{"compound": "Mo(110) (clean surface)", "system": "surface Mo atom (bonded to 10 Mo, and to O and Cu of the adsorbate; 0.1 Å above the adsorbate-free surface's top heavy atom) beside the adsorbed product of the step Cu(acac)2 → Cu(acac)* + acac*, coverage 0.89 × 10¹⁴ cm⁻²", "method": "RPBE ΔSCF on r2SCAN+rVV10 geometries", "remark": "its lab check passed, but had no case like this; the product may have lower forms", "Mo 3d5/2 BE (vs. EF, one-point calibration to experiment) [eV]": 227.95, "Mo 3d5/2 relative binding energy (substrate line set to zero) [eV]": 0.05}